DFT results

According to transition-state theory on r2SCAN+rVV10, the reaction Ru(dmbd)(CO)2* + H2 → Ru(dmbd)(CO)(H2)* + CO (with the co-reactant's H-H bond parted) on amorphous Si3N4 with 4.3 NH2 and 4.3 NH per nm², carrying the product of Ru(dmbd)(CO)3 → Ru(dmbd)(CO)2* + CO (1.16 nm² cell, gas at 10 Pa) (remark: not checked against measurements; its edge-sharing tetrahedra may be unusually reactive; one patch of a glass that a learned potential made; the ligand could probably leave far faster unaided; the slab has a lower form; with estimated vibrations) has a log10 of the attempt frequency for reaction from the adsorbed state in s⁻¹ at 250 °C of 10.7 and a lg(k/s⁻¹) for the reaction starting from the adsorbed state, 250 °C of -9.6. At the transition-state theory on r2SCAN+rVV10 level, the reaction Hf(MeCp)2Me(OMe) → Hf(MeCp)2(OMe)* + Me* (opening one of the surface's Si-Si bonds; Hf(MeCp)2Me(OMe) = methoxo(methyl)bis(methylcyclopentadienyl)hafnium) on dimerized Si(100)-(2×1) surface saturated with one H atom per dimer atom (1.18 nm² supercell, gas pressure 10 Pa) (remark: this method missed its lab check on sticking probabilities; from a constrained structure, not a true saddle; with estimated vibrations) shows a log10 of the attempt frequency for reaction from the adsorbed state in s⁻¹ at 250 °C of 13.2 and a lg(k/s⁻¹) for the reaction starting from the adsorbed state, 250 °C of -0.4. According to transition-state theory on r2SCAN+rVV10, the reaction Ru(tmm)(CO)3 → Ru(tmm)(CO)2* + CO (Ru(tmm)(CO)3 = tricarbonyl(trimethylenemethane)ruthenium) on amorphous SiO2 with 4.1 OH per 100 Å² of surface (1.45 nm² supercell, gas pressure 10 Pa) (remark: this method missed its lab check on sticking probabilities; one patch of a glass that a learned potential made; the adsorbed and transition states count from slightly different forms of the surface; the saddle may be that of another motion; the slab has a lower form; with estimated vibrations) has a log10 of the attempt frequency for reaction from the adsorbed state in s⁻¹ at 250 °C of 12.0 and a lg(k/s⁻¹) for the reaction starting from the adsorbed state, 250 °C of -5.6. According to transition-state theory on r2SCAN+rVV10, the reaction InMe3 → InMe2* + Me* (InMe3 = trimethylindium) at a full inhibitor layer of aniline (bound by aniline → C6H6N* + ½ H2; 2.6 per nm²) on bare Mo(110) (1.54 nm² cell, gas at 10 Pa) (remark: not checked against measurements; an unconfirmed saddle; with estimated vibrations) has a log10 of the attempt frequency for reaction from the adsorbed state in s⁻¹ at 250 °C of 10.8 and a lg(k/s⁻¹) for the reaction starting from the adsorbed state, 250 °C of -6.4. At the transition-state theory on r2SCAN+rVV10 level, the reaction HfCp(NMe2)3 → Hf(C5H5)(NMe2)2* + NMe2* (HfCp(NMe2)3 = (cyclopentadienyl)tris(dimethylamido)hafnium) at a full inhibitor layer of butylphosphonic acid (bound by BuPO3H2 → PC4H10O3* + ½ H2; 5.7 per nm²) on bare Ru(0001) (1.57 nm² cell, gas at 10 Pa) (remark: not checked against measurements; a surface atom is drawn up, over an unknown barrier; from a constrained structure, not a true saddle; the reference layer relaxed to a lower form; the top may be a constrained point on the way into the layer; with estimated vibrations) shows a log10 of the attempt frequency for reaction from the adsorbed state in s⁻¹ at 250 °C of 8.4 and a lg(k/s⁻¹) for the reaction starting from the adsorbed state, 250 °C of -54.3. At the transition-state theory on r2SCAN+rVV10 level, the reaction [C2H3O2]H* + Hf(NMe2)4 → [C2H3O2]Hf(NMe2)3* + HNMe2 (Hf(NMe2)4 = tetrakis(dimethylamido)hafnium) at a full inhibitor layer of acetic acid (bound by AcOH + OH* → C2H3O2* + H2O; 3.9 per nm²), less one molecule per cell, on amorphous Ta2O5 with 4.7 OH per 100 Å² of surface (1.27 nm² supercell, gas pressure 10 Pa) (remark: not checked against measurements; one patch of a glass that a learned potential made; the slab has a lower form; with estimated vibrations) shows a log10 of the attempt frequency for reaction from the adsorbed state in s⁻¹ at 250 °C of 13.1 and a lg(k/s⁻¹) for the reaction starting from the adsorbed state, 250 °C of 10.1. At the transition-state theory on r2SCAN+rVV10 level, the reaction [C2H3O2]* + Hf(OiPr)4 → OiPr* + [C2H3O2]Hf(OiPr)3* (Hf(OiPr)4 = tetraisopropoxohafnium) at a full inhibitor layer of acetic acid (bound by AcOH → C2H3O2* + ½ H2; 7.4 per nm²) on W (110), bare (1.48 nm² supercell, gas pressure 10 Pa) (remark: not checked against measurements; from a constrained structure, not a true saddle; with estimated vibrations) shows a log10 of the attempt frequency for reaction from the adsorbed state in s⁻¹ at 250 °C of 10.3 and a lg(k/s⁻¹) for the reaction starting from the adsorbed state, 250 °C of -58.1. At the transition-state theory on r2SCAN+rVV10 level, the reaction Ru(tmm)(CO)3 → Ru(CO)3* + tmm* (Ru(tmm)(CO)3 = tricarbonyl(trimethylenemethane)ruthenium) at a full inhibitor layer of butanethiol (bound by BuSH → C4H9S* + ½ H2; 6.1 per nm²) on Cu (111), bare (1.48 nm² supercell, gas pressure 10 Pa) (remark: not checked against measurements; a surface atom is drawn up, over an unknown barrier; from a constrained structure, not a true saddle; its electronic state is in doubt; with estimated vibrations) shows a log10 of the attempt frequency for reaction from the adsorbed state in s⁻¹ at 250 °C of 13.3 and a lg(k/s⁻¹) for the reaction starting from the adsorbed state, 250 °C of -33.9.